DFT-r2SCAN predicts that a neutral H interstitial in TaCo6Al [P-6m2] (24-atom cell, from the pure elements) has a formation enthalpy of -0.2 eV.